Computed values

Task: estimate the HSE06 result for the Lu_Hf-Li_i associate in monoclinic hafnia (remark: some electrons of Lu_Hf–Li_i(-1) may be the host's own).
Answer: binding energy Eb for Lu_Hf⁻ + Li_i⁰ → (Lu_Hf-Li_i)⁻ (> 0 is attractive) 0.15 eV

Q: What does r2SCAN give for C on O's site next to Zr on Si's site in alpha-quartz SiO2 in P3221 (remark: C_O–Zr_Si(+2) may not be converged)?
A: The binding energy Eb for C_O²⁺ + Zr_Si⁰ → (C_O-Zr_Si)²⁺ (> 0 is attractive) is 1.26 eV.

Q: What does r2SCAN give for B on Al's site next to Hf on Al's site in wurtzite AlN in P63mc?
A: The binding energy Eb for B_Al⁺ + Hf_Al⁺ → (B_Al-Hf_Al)²⁺ (> 0 is attractive) is -0.15 eV, the binding energy Eb for B_Al⁰ + Hf_Al⁺ → (B_Al-Hf_Al)⁺ (> 0 is attractive) is 0.17 eV, the binding energy Eb for B_Al⁰ + Hf_Al⁰ → (B_Al-Hf_Al)⁰ (> 0 is attractive) is 0.41 eV and the binding energy Eb for B_Al⁰ + Hf_Al⁻ → (B_Al-Hf_Al)⁻ (> 0 is attractive) is 0.79 eV.

Task: estimate the HSE06 result for the Be_Ga-Ga_Sb associate in cubic gallium antimonide.
Answer: binding energy Eb for EF at midgap (> 0 is attractive) -0.30 eV and binding energy Eb for EF at the CBM (> 0 is attractive) -0.90 eV

Q: What does HSE06 give for the Be_Ga-Te_As associate in zinc-blende gallium(III) arsenide in F-43m, No. 216?
A: The binding energy Eb for Be_Ga⁻ + Te_As⁺ → (Be_Ga-Te_As)⁰ (> 0 is attractive) is 0.48 eV.

Q: What does HSE06 give for the La_Hf-H_i associate in hafnium orthosilicate in I41/amd, No. 141?
A: The binding energy Eb for EF at the VBM (> 0 is attractive) is 0.13 eV, the binding energy Eb for EF at midgap (> 0 is attractive) is 0.51 eV, the binding energy Eb for EF at the CBM (> 0 is attractive) is -0.07 eV and the binding energy Eb for neutral pair from neutral constituents (> 0 is attractive) is 6.09 eV.

Task: estimate the PBE0 result for the F_O-S_O associate in monoclinic gallium(III) oxide (remark: the host may rearrange around F_O–S_O(+5); F_O–S_O(+5) may not be converged; S_O(+4) may not be converged; the host may rearrange around S_O(+4)).
Answer: binding energy Eb for F_O⁺ + S_O⁴⁺ → (F_O-S_O)⁵⁺ (> 0 is attractive) -0.98 eV

Task: estimate the HSE06 result for Mg on Si's site next to interstitial C in 4H-SiC in P63mc (remark: Mg_Si–C_i(+2) can rearrange into a lower defect; Mg_Si–C_i can rearrange into a lower defect).
Answer: binding energy Eb for Mg_Si⁰ + C_i²⁺ → (Mg_Si-C_i)²⁺ (> 0 is attractive) 2.68 eV

Task: estimate the r2SCAN result for the Mg_Ga-P_N associate in wurtzite gallium(III) nitride (remark: Mg_Ga–P_N can rearrange into a lower defect).
Answer: binding energy Eb for Mg_Ga⁻ + P_N⁺ → (Mg_Ga-P_N)⁰ (> 0 is attractive) 0.45 eV and binding energy Eb for Mg_Ga⁻ + P_N⁰ → (Mg_Ga-P_N)⁻ (> 0 is attractive) -0.29 eV

Q: What does r2SCAN give for the Bi_Si-V_Si associate in diamond cubic silicon (remark: the host may rearrange around v_Si(-2))?
A: The binding energy Eb for Bi_Si⁺ + V_Si²⁻ → (Bi_Si-V_Si)⁻ (> 0 is attractive) is 2.21 eV.

Q: What does r2SCAN give for the W_Hf-H_i associate in ordered Hf0.5Zr0.5O2 in Pc, No. 7 (an ordered alloy) (remark: some electrons of W_Hf–H_i(-3) may be the host's own)?
A: The binding energy Eb for W_Hf²⁻ + H_i⁻ → (W_Hf-H_i)³⁻ (> 0 is attractive) is 0.47 eV.

Q: What does PBE0 give for the Ge_Zr-V_Zr associate in monoclinic zirconium dioxide in P21/c, No. 14 (remark: Ge_Zr–v_Zr(-4) may not be converged; v_Zr can rearrange into a lower defect)?
A: The binding energy Eb for Ge_Zr⁰ + V_Zr⁴⁻ → (Ge_Zr-V_Zr)⁴⁻ (> 0 is attractive) is 0.58 eV.

Q: What does HSE06 give for interstitial H next to interstitial O in beta-Si3N4 in P63/m?
A: The binding energy Eb for H_i⁺ + O_i⁰ → (H_i-O_i)⁺ (> 0 is attractive) is 0.43 eV.

Task: estimate the r2SCAN result for Cl on O's site next to Sn on Zn's site in wurtzite ZnO in P63mc.
Answer: binding energy Eb for Cl_O⁺ + Sn_Zn²⁺ → (Cl_O-Sn_Zn)³⁺ (> 0 is attractive) -1.21 eV

Q: What does HSE06 give for the Nb_Mo-O_S associate in molybdenite (molybdenum disulphide) in P63/mmc, No. 194?
A: The binding energy Eb for Nb_Mo⁻ + O_S⁰ → (Nb_Mo-O_S)⁻ (> 0 is attractive) is 0.24 eV.

Task: estimate the r2SCAN result for Al on Ge's site next to Si on Ge's site in diamond-cubic Ge in Fd-3m.
Answer: binding energy Eb for Al_Ge⁻ + Si_Ge⁰ → (Al_Ge-Si_Ge)⁻ (> 0 is attractive) -0.05 eV

Task: estimate the PBE0 result for the Li_Zn-V_In associate in IGZO in P2/m, No. 10 (an ordered alloy) (remark: the host may rearrange around Li_Zn–v_In(-1); Li_Zn–v_In can rearrange into a lower defect; the host may rearrange around v_In(0)).
Answer: binding energy Eb for Li_Zn⁻ + V_In⁰ → (Li_Zn-V_In)⁻ (> 0 is attractive) 0.53 eV

Task: estimate the PBE0 result for F on O's site next to N on O's site in rutile SnO2 in P42/mnm (remark: F_O–N_O(+5) may not be converged; the host may rearrange around F_O–N_O(+5); N_O(+4) may not be converged; the host may rearrange around N_O(+4)).
Answer: binding energy Eb for F_O⁺ + N_O⁴⁺ → (F_O-N_O)⁵⁺ (> 0 is attractive) -0.99 eV

Task: estimate the r2SCAN result for Si on La's site next to interstitial H in hexagonal La2O3 in P-3m1.
Answer: binding energy Eb for Si_La⁺ + H_i⁺ → (Si_La-H_i)²⁺ (> 0 is attractive) 0.81 eV, binding energy Eb for Si_La⁺ + H_i⁻ → (Si_La-H_i)⁰ (> 0 is attractive) 0.38 eV and binding energy Eb for Si_La⁻ + H_i⁻ → (Si_La-H_i)²⁻ (> 0 is attractive) 0.24 eV

Q: What does PBE0 give for the Si_Y-V_Y associate in cubic yttria in Ia-3, No. 206?
A: The binding energy Eb for Si_Y⁺ + V_Y³⁻ → (Si_Y-V_Y)²⁻ (> 0 is attractive) is 1.40 eV.

Q: What does HSE06 give for the O_F-F_i associate in fluorite calcium fluoride (remark: O_F–F_i(-2) is lower with its parts further apart)?
A: The binding energy Eb for O_F⁻ + F_i⁻ → (O_F-F_i)²⁻ (> 0 is attractive) is -0.43 eV.